Calculated properties

Calculations on largely disordered CdMo on top of a-Al₂O₃, interfacial oxygen 2 nm⁻² with DFT (r2SCAN) (remark: a learned potential made the glass; this method failed its lab check) yield an effective gate work function φm,eff of 3.993 eV.